Calculated properties

In4AlN4As (R3m), -2.4% uniaxial strain along [0001] by PBEsol (remark: doubtful) => strain energy 5.391 meV/atom
eta-UO3, under +3.6% shear between [100] and [010] by PBEsol => strain energy 5.856 meV/atom, shear component of the stress tensor 3.901 GPa
Ti3Sr2BaO9 (No. 164), uniaxial [11-20] strain of +2.4%, laterally clamped by rigid-ion Morse (force field) => strain energy 6.549 meV/atom, axial stress under uniaxial loading (tensile positive) 6.918 GPa
CdHgZn3Se5 (Imm2), +1% biaxial strain in the (001) plane by Stillinger-Weber (force field) => strain energy 1.505 meV/atom, average in-plane stress (σ_xx + σ_yy)/2 (tensile > 0) 0.964 GPa
Te (No. 152), ε_[0001] = +2.4%, uniaxial by r2SCAN-L => strain energy 2.381 meV/atom, axial stress under uniaxial loading (tensile positive) 0.865 GPa
wolframite TaInO4 (No. 13), under +0.75% shear between [100] and [010] by r2SCAN => strain energy 0.165 meV/atom, shear component of the stress tensor 0.568 GPa
ordered Zn0.6Cd0.2Hg0.2Se0.2Te0.8 (No. 6), ε_[010] = +1.5%, uniaxial by r2SCAN => strain energy 1.035 meV/atom, axial stress under uniaxial loading (tensile positive) 0.764 GPa
Ruddlesden-Popper ZrBa2O4, under +3% shear between [001] and [100] by rigid-ion Morse (force field) => strain energy 1.419 meV/atom, shear component of the stress tensor 0.890 GPa